r2SCAN gives triclinic silver zinc gallium selenide (AgZn$_3$GaSe$_5$) in P1 a total magnetic moment per atom of 0.00 μB per atom. r2SCAN gives tetragonal Cu$_2$InBSe$_4$ in I-4 a total magnetic moment per atom of 0.00 μB per atom. r2SCAN predicts that tetragonal Pt$_3$Be$_2$Zn intermetallic in P4/mmm has a total magnetic moment per atom of 0.00 μB per atom. r2SCAN gives orthorhombic V$_{20}$RuSi$_4$C$_7$ in Cmm2 a total magnetic moment per atom of 0.00 μB per atom. r2SCAN gives Ca23AgHf4O32 in P2/m a total magnetic moment per atom of 0.00 μB per atom. r2SCAN predicts that tetragonal Cu$_3$AsTe$_4$ in I-42m has a total magnetic moment per atom of 0.00 μB per atom. r2SCAN gives Ni2MnGa in I4/mmm a total magnetic moment per atom of 1.18 μB per atom. As measured, Ni2MnGa (Fm-3m) has a saturation moment per atom of 1.05 μB. r2SCAN gives hexagonal zirconium gallium carbide (Zr$_4$GaC$_3$) in P6$_3$/mmc a total magnetic moment per atom of 0.00 μB per atom.